free-standing (100) slab of tetragonal (P42/nmc) HfO2 with 8 cation layers, indexed on a 3.6 × 3.6 × 5.2 Å cell, with 1 × (O replaced by 2 F) on each face per 37 Å² cell | r2SCAN+rVV10 (remark: not checked against measurements; it may have no barrier to the lower form; only metastable) | mean cation Bader charge Q_B in cation layer 7 from the higher-vacuum-level side: 2.68 e | mean cation Bader charge Q_B in cation layer 8 from the higher-vacuum-level side: 2.65 e